When triclinic TlMoCl$_{4}$ (space group P$\bar{1}$, no. 2) is calculated with r2SCAN+rVV10, the volume is 24.3 Å³/atom.
When rhombohedral AgBiTeSe (space group R3m, no. 160) is calculated with HSE06 hybrid DFT, the volume is 27.1 Å³/atom.